Simulation summary

SrMg₂Ti₂O₇ (P1) by DFT (LDA) (remark: doubtful: it includes the strain energy of another functional's geometry) => total-energy difference E − E(ordered Imm2) 36.75 meV per atom
MgCd₂Zn₂O₅ (P1), Cm-ordered by hybrid DFT (HSE06) => total-energy difference E − E(ordered Imm2) 6.576 meV per atom